[HISS] InGaZnO4 (P2/m), Mg on Zn's site next to a vacancy of O, with its cations ordered, on the O site with 3 In + 1 Zn neighbours at a mean 2.12 Å, net spin 0 μB at charge +2 and 1 μB at charge +1 (remark: one charge is never the lowest (negative U); the pair isn't bound at some charges; such values missed their lab check): vertical excitation energy from the defect level to the CBM, initial charge state +1 = 1.89 eV, vertical photoluminescence energy for hole capture at charge +1 = 2.15 eV
[r2SCAN] monoclinic Ga2O3, Tc on Ga's site, on the Ga site with 6 O neighbours at a mean 2.00 Å, net spin 3 μB at charge +1 and 2 μB at charge 0 (remark: such energies were too low in their lab check): vertical excitation energy from the defect level to the CBM, initial charge state 0 = 0.92 eV